gas-phase dissociative ionization e⁻ + TiCpF2 → TiCpF + F⁺ + 2 e⁻ by CCSD(T)//ωB97X-D3(BJ) (remark: not checked against measurements) → thermochemical threshold at 0 K 23.59 eV
gas-phase ion-pair formation e⁻ + P(iPr)3 → P(iPr)2⁻ + iPr⁺ + e⁻ by PBE0-D3(BJ)//ωB97X-D3(BJ) (remark: not checked against measurements) → thermochemical threshold at 0 K 9.19 eV
gas-phase dissociative ionization e⁻ + ZrCl(NMe2) → ZrCl + NMe2⁺ (rearranged) + 2 e⁻ by ωB97M-V//ωB97X-D3(BJ) (remark: not checked against measurements; a ground state's spin is unsure) → thermochemical threshold at 0 K 9.72 eV
gas-phase dissociative electron attachment e⁻ + Te(tBu)Cl → Te(tBu)⁻ + Cl by CCSD(T)//ωB97X-D3(BJ) (remark: not checked against measurements) → thermochemical threshold at 0 K 0.86 eV
gas-phase ion-pair formation e⁻ + HiPr-fmd → (CH3)2CHNHCHNC(CH3)2⁺ + H⁻ + e⁻, parent molecule: N,N'-diisopropylformamidine by CCSD(T)//ωB97X-D3(BJ) (remark: not checked against measurements) → thermochemical threshold at 0 K 8.21 eV
gas-phase ion-pair formation e⁻ + PdCl2(tmeda) → PdCl2⁻ + tmeda⁺ + e⁻, tmeda: tetramethylethylenediamine by B2GP-PLYP-D3(BJ)//ωB97X-D3(BJ) (remark: not checked against measurements) → thermochemical threshold at 0 K 6.36 eV
gas-phase dissociative ionization e⁻ + W(CO)4(thf) → W(CO)3(thf) + CO⁺ + 2 e⁻, thf: tetrahydrofuran by PBE0-D3(BJ)//ωB97X-D3(BJ) (remark: not checked against measurements) → thermochemical threshold at 0 K 15.99 eV
the gas-phase dissociative ionization e⁻ + CoCp(CO)(NMe3) → CoCp(NMe3) + CO⁺ + 2 e⁻ by r2SCAN-D4//ωB97X-D3(BJ) (remark: not checked against measurements; the double hybrid and the other functionals disagree; a ground state's spin is unsure) → thermochemical threshold at 0 K 15.49 eV
gas-phase dissociative electron attachment e⁻ + AsCl2(OtBu) → AsCl2 + OtBu⁻ by CCSD(T)//ωB97X-D3(BJ) (remark: not checked against measurements) → thermochemical threshold at 0 K 1.36 eV
the gas-phase dissociative electron attachment e⁻ + AlMe(acac) → AlMe + acac⁻, acac: acetylacetonato by CCSD(T)//ωB97X-D3(BJ) (remark: not checked against measurements) → thermochemical threshold at 0 K 1.26 eV
gas-phase dissociative electron attachment e⁻ + ZrCl3(dmae) → ZrCl3 + dmae⁻, dmae: 2-dimethylaminoethoxo by r2SCAN-D4//ωB97X-D3(BJ) (remark: not checked against measurements) → thermochemical threshold at 0 K 3.70 eV
gas-phase dissociative ionization e⁻ + VH(vinyl)3 → V(vinyl)3⁺ (rearranged) + H + 2 e⁻ by CCSD(T)//ωB97X-D3(BJ) (remark: not checked against measurements; some of this molecule's thresholds have a large triples correction) → thermochemical threshold at 0 K 8.44 eV
gas-phase dissociative electron attachment e⁻ + VCp(OH) → V(OH)⁻ + Cp by B2GP-PLYP-D3(BJ)//ωB97X-D3(BJ) (remark: not checked against measurements) → thermochemical threshold at 0 K 3.98 eV
the gas-phase dissociative ionization e⁻ + Ni(CO)2(NCMe) → Ni(CO)2 + MeCN⁺ + 2 e⁻, NCMe: acetonitrile by PBE0-D3(BJ)//ωB97X-D3(BJ) (remark: not checked against measurements) → thermochemical threshold at 0 K 12.84 eV
gas-phase dissociative ionization e⁻ + PtCl2(cod) → PtCl(cod) + Cl⁺ + 2 e⁻, cod: 1,5-cyclooctadiene by PBE0-D3(BJ)//ωB97X-D3(BJ) (remark: not checked against measurements) → thermochemical threshold at 0 K 16.65 eV
gas-phase ion-pair formation e⁻ + MgH(NMe2) → MgH⁻ + NMe2⁺ (rearranged) + e⁻ by PBE0-D3(BJ)//ωB97X-D3(BJ) (remark: not checked against measurements) → thermochemical threshold at 0 K 7.80 eV
GaCl(NC4H8)⁻ formation by electron attachment to gas-phase GaCl2(NC4H8) with loss of a neutral chlorine atom, ligand: pyrrolidino by CCSD(T)//ωB97X-D3(BJ) (remark: not checked against measurements) → thermochemical threshold at 0 K 1.98 eV
the gas-phase dissociative electron attachment e⁻ + Te(tBu)Cl → TeCl + tBu⁻ by r2SCAN-D4//ωB97X-D3(BJ) (remark: not checked against measurements) → thermochemical threshold at 0 K 2.05 eV
gas-phase dissociative electron attachment e⁻ + Ni(CO)2(NCMe) → Ni(CO)(NCMe)⁻ (rearranged) + CO, NCMe: acetonitrile by B2GP-PLYP-D3(BJ)//ωB97X-D3(BJ) (remark: not checked against measurements; the double hybrid and the other functionals disagree; spin-contaminated) → thermochemical threshold at 0 K 2.70 eV
gas-phase dissociative ionization e⁻ + AsCl2(hmds) → AsCl(hmds) + Cl⁺ + 2 e⁻, hmds: bis(trimethylsilyl)amido by PBE0-D3(BJ)//ωB97X-D3(BJ) (remark: not checked against measurements) → thermochemical threshold at 0 K 16.19 eV
gas-phase ion-pair formation e⁻ + V(NtBu)F3 → VF3⁻ + NtBu⁺ (rearranged) + e⁻ by r2SCAN-D4//ωB97X-D3(BJ) (remark: not checked against measurements) → thermochemical threshold at 0 K 8.57 eV
gas-phase dissociative electron attachment e⁻ + Hf(OMe)3(OSiMe3) → Hf(OMe)2(OSiMe3)⁻ + OCH3 by r2SCAN-D4//ωB97X-D3(BJ) (remark: not checked against measurements) → thermochemical threshold at 0 K 4.58 eV
the gas-phase ion-pair formation e⁻ + BH(NMe2) → BH⁻ + NMe2⁺ (rearranged) + e⁻ by r2SCAN-D4//ωB97X-D3(BJ) (remark: not checked against measurements) → thermochemical threshold at 0 K 10.42 eV
the gas-phase dissociative electron attachment e⁻ + P(NH2)(OtBu)2 → P(OtBu)2⁻ + NH2 by PBE0-D3(BJ)//ωB97X-D3(BJ) (remark: not checked against measurements) → thermochemical threshold at 0 K 2.95 eV